Simulation summary

low-density amorphous structure of InGaZnO₄ at 5.53 grams per cubic centimetre, O atom (bonded to 1 In, 1 Ga and 1 Zn; 3.31 Å from the defect) at an O vacancy (charge 0; the missing O was bonded to 1 In, 2 Ga and 1 Zn; nearest metals Zn at 1.5 Å, Ga at 1.7 Å, Ga at 2.3 Å, In at 2.4 Å and Ga at 3.7 Å); LAK on r2SCAN geometries (remark: such values missed their lab check; a learned potential made the glass); NQCC C_Q for ¹⁷O 4.59 MHz
Ga₀.₇₅Sc₀.₂₅N (wurtzite), B content 8.33% of cation sites, stress-free, one quasi-random Ga32Sc12B4N48 cell, lowest unconstrained path found for polarization reversal in 48 formula units; r2SCAN meta-GGA (remark: not checked against measurements); polarization switching barrier 78.1 meV per formula unit
gas-phase dissociative electron attachment e⁻ + PH2(tBu) → PH(tBu) + H⁻; B2GP-PLYP-D3(BJ)//ωB97X-D3(BJ) (remark: not checked against measurements); thermochemical onset at 0 K 2.85 eV
Si(100)(2×1)-Cl, one Cl atop each dimer atom, etch step (*Si)GeCl3 + Cl(g) → *Si• + GeCl4(g) (Cl• breaking the last Ge-Si back bond, from the Ge side; once the site has reacted with 2 Cl2; Ge in place of the reacting Si atom), 1.18 nm² cell; RPBE//r2SCAN+rVV10 (remark: not checked against measurements; includes the strain of a crowded layer; its electronic state is in doubt); energy change on desorption of the gaseous product -0.21 eV
bond-switch-generated a-SiO₂ of normal density, one N2 molecule, at one cell's bottleneck, in a ring of 8 Si and 8 O atoms, centred 2.03 Å from the nearest atom of the undisturbed glass, closest contact N to O 2.52 Å, at the transition state; r2SCAN+rVV10 (remark: the glass is a bond-switching model; the top is approximate, as no saddle converged); highest harmonic frequency of the guest (host atoms fixed) 2490 cm⁻¹; harmonic wavenumber ν̃ of the 2nd highest guest mode in a rigid glass matrix 300 cm⁻¹; 3rd highest harmonic vibrational wavenumber of the guest in the rigid glass 290 cm⁻¹; harmonic vibrational frequency of the guest's 4th highest mode with the glass atoms frozen 130 cm⁻¹; harmonic vibrational frequency of the guest's 5th highest mode with the glass atoms frozen 110 cm⁻¹
wurtzite GaN with 16.7% Zn and 8.33% Nb on the cation sublattice, stress-free, one quasi-random Ga36Zn8Nb4N48 cell; r2SCAN+rVV10 (remark: this method missed its lab check); high-frequency dielectric constant perpendicular to the c axis 5.96; ε_∞ parallel to c 6.18
amorphous 1:2:1 indium-gallium-zinc oxide, In atom (bonded to 6 O; 2.47 Å from the defect) at interstitial H (charge -1; as a hydroxyl; nearest metals In at 2.5 Å, In at 2.6 Å, In at 2.6 Å, Ga at 2.9 Å and In at 3.0 Å); r2SCAN meta-GGA (remark: such values missed their lab check, which had only other elements; a learned potential made the glass; it may ionize in a larger cell; metals trap two of the electrons, and in HSE06 such forms are almost never as stable as charge +1; includes a lasting rearrangement of the glass); indium-115 quadrupolar coupling C_Q -214 MHz; asymmetry parameter η of the electric field gradient tensor 0.65
bare, unpassivated NiSi(010) (space group No. 62, Pnma setting, b shortest), S atom (in OS; bonded to O, and to Si and Ni of the surface) of reacted SOCl2 (split into OS (on Ni and Si) and 2 × Cl (on Si)), coverage 0.89 per nm²; r2SCAN on r2SCAN+rVV10 geometries (remark: the thin slab distorts; the surface is metastable, as it has a lower form; other products may be lower); Bader atomic charge q(S) in the electronic ground state 0.02 e; final-state Bader charge of S, including the core-hole charge -0.03 e; change in adsorbate Bader electron population from the ground state to the core-hole state (overestimates electron transfer) 0.83
one H atom captured in an O vacancy in a-InGaZnO_x (In:Ga:Zn = 1:1:2), mean over sites; HISS (remark: a learned potential made the glass; not checked against measurements; leaves out levels buried in the valence band, so may be too shallow; some of its traps are shallow in r2SCAN, and may ionise in a larger cell); E_KS − E_CBM for the filled defect level, q = -1 -1.45 eV
Ti impurity replacing Hf at the 180° DW on (100) in the polar o-phase (Pca2_1) of HfO₂, with the tetragonal pattern kept and the polar layers in register, charge 0, defect at (0, 0, 0) of the non-polar parent's cell, one defect per 51 Å² of wall, wall moving with oxygen staying in its cation tetrahedron; LDA on r2SCAN+rVV10 geometries (remark: not checked against measurements; the fixed cell favours places midway through a step; depends on the cell's width); easier-direction activation barrier for a domain-wall step across the defect 0.371 eV; E_b (wall step through the defect, harder direction) 0.372 eV; highest overall energy barrier for domain-wall motion past the defect in the easier direction 0.455 eV; overall barrier to wall passage through the defect, higher-barrier direction 0.456 eV
HZO (Pc, no. 7), pair made of an interstitial hydrogen atom and fluorine at the oxygen position, polar orthorhombic phase, Hf and Zr in alternate (001) planes, charge +1, spin 1/2, on the O site with 1 Hf and 2 Zr at a mean 2.11 Å, about C1 symmetry, nucleus: O with 2 Hf at 2.14 to 2.18 Å and 2 Zr at 2.14 to 2.18 Å, 2.18 Å from the atom with the most spin; r2SCAN on HSE06 geometries (remark: this charge is never the stable one); e²qQ/h for ¹⁷O -0.87 MHz; spin-up minus spin-down electron count in the atom's Voronoi cell 0.079 electrons
a single Ru adatom on Ta(110) with Bi in a quarter of its top layer; r2SCAN+rVV10 (remark: this method missed its lab check on metal adatoms; a lower site may have been missed; the added element's arrangement is assumed; one such structure, met by chance); adsorption energy referenced to the free atom, for the incorporated or reconstructed state -8.179 eV
a free-standing (110) film of 8 cation layers cut from cubic (Fm-3m) ZrO2, with 2 H2O taken up on each face per 36 Å² cell; PBEsol on r2SCAN+rVV10 geometries (remark: not checked against measurements; the film left that phase as it relaxed, and what it became depends on the search); slab energy in excess of the bulk crystal and free H₂O at 0 K, divided by the total area of both surfaces -0.242 J/m2; E_rel w.r.t. monoclinic P21/c bulk and H₂O(g) at 0 K 74.4 meV per cation
bare Cu(111), surface Cu atom (bonded to H and 9 Cu, and to Si of the adsorbate; 0.1 Å above the adsorbate-free surface's top heavy atom) beside intact adsorbed SiH3, coverage 1.14 per nm²; RPBE ΔSCF on r2SCAN+rVV10 geometries (remark: its lab check passed, but had no case like this); Cu 2p3/2 XPS peak position on a Fermi-referenced binding-energy scale calibrated with one measured line 932.99 eV; Cu 2p3/2 chemical shift referenced to the substrate's own Cu 2p3/2 line 0.18 eV
aqueous oxidation of the Si-H bond of Si(NH2)3-H (a cluster model of hydrogen-rich nitride or polysilazane) by H2O2, 3 further explicit waters, etchant at 1 mol/L, multistep oxidation; ωB97M-V/SMD//B3LYP-D4 (remark: this method missed its lab check; the change with temperature is unreliable; probably overstates the barrier, as another protonated group would leave first); ΔG‡ at 80 °C (maximum rise in G from the reactants or any prior minimum) 67.3 kJ/mol; base-10 logarithm of the per-bond Eyring rate in s⁻¹ at 80 °C and an etchant concentration of 1 mol L⁻¹ 2.9
CHC(C)O on Mo(110); optB88-vdW//rev-vdW-DF2 (remark: the same calculation in rev-vdW-DF2 missed its lab check); E_f [CH₄(g)/H₂O(g)/H₂(g) reference] 2.95 eV
reaction of CuI with N₂H₄ to form Cu(NH₂NH) and HI in the gas phase; r2SCAN-D4//ωB97X-D3(BJ) (remark: the same calculation in ωB97M-V missed its lab check on transition metals' reaction enthalpies); enthalpy change from reactants to products at 298 K 157.4 kJ/mol
CHCHCHCH* dissociation into CHCHCH* and CH* on the N/Ti-terminated TiN(100) surface; optB88-vdW//rev-vdW-DF2 (remark: not checked against measurements); surface reaction energy ΔE, each adsorbate in its own cell 1.45 eV
dissociation of adsorbed CH₃O into HCHO* and H* on Al-terminated θ-CuAl₂(001); harmonic transition-state theory on r2SCAN+rVV10//rev-vdW-DF2 (remark: the same calculation in rev-vdW-DF2 missed its lab check on barriers); log10(k_f/s⁻¹) at 200 °C -3.7; log10(k_f/s⁻¹) at 300 °C -1.0; log10(k_f/s⁻¹) at 400 °C 0.8; log10(k_rev/s⁻¹) at 300 °C, per site at unit coverages 1.4
GaN (space group P63mc) doped with 1.2×10²¹ cm⁻³ Mg (2.78% of the Ga sublattice), periodic array of neutral dopants, at the undoped r2SCAN lattice, no spin-orbit coupling; HSE06 on r2SCAN geometries (remark: not checked against measurements); VBM position above E_F in the charged, jellium-compensated undoped cell with the same hole count 0.182 eV
gaseous SbI, name: antimony monoiodide; B2GP-PLYP-D3(BJ)//ωB97X-D3(BJ) (remark: not checked against measurements); vertical IE 7.91 eV; adiabatic ionisation potential (AIP) 7.93 eV; EA_ad 1.60 eV
SiH2F2 adsorbed on Si-terminated TaSi2(10-12); rev-vdW-DF2 (remark: this method missed its lab check); adsorption energy (negative values indicate binding) -0.81 eV; E_f [HF(g)/SiH₄(g)/H₂(g) reference] -3.28 eV
free pair of neutral helium and platinum atoms, lowest electronic state found, head-on collision, by centre-of-mass energy; scalar-relativistic PBE0 (remark: not checked against measurements); r_min at 300 eV 0.4754 Å; r_min at 1000 eV 0.3029 Å; r_min at 3000 eV 0.1854 Å
monoclinic (P21/c) HfO2 with Ba on 3.12% of the cation sites and compensating vacancies on 1.56% of the O sites, clamped to the polar phase's (001) plane at +2% biaxial strain, in its own lowest orientation, one quasi-random Hf31BaO63 cell; r2SCAN+rVV10 (remark: not checked against measurements); calculated band gap (counting any defect levels) 4.55 eV